Task: estimate the r2SCAN + T-matrix and Boltzmann transport result for substitutional antimony on the silicon site in zinc-blende Ge₀.₅Si₀.₅ [F4̄3m] (ordered structure, +1 charge state, electron-phonon scattering neglected) (remark: this method missed its lab check on dopants that give free carriers; the real, disordered material conducts heat much less well).
Answer: threshold defect concentration (lowering the lattice thermal conductivity at 300 K by 10%) 2.7e+18 cm⁻³ and threshold defect concentration (lowering the lattice thermal conductivity at 300 K by 50%) 5.7e+19 cm⁻³